{"formula": "chalcopyrite SnCdAs2(1 1 0) surface", "case": "4.3 Å thick film", "xc": "DFT-PBEsol", "average nearest-neighbor distance [angstrom]": 2.560, "distance between the top and bottom atomic planes of the slab [angstrom]": 3.122, "separation of the closest pair of atoms [angstrom]": 2.546}
{"formula": "ordered Sn0.5Ge0.5S2", "sg": "P2/m", "case": "two-dimensional (2D) nanosheet, 2-layer stack", "xc": "DFT (LDA)", "average electron effective mass [m_e]": 0.38}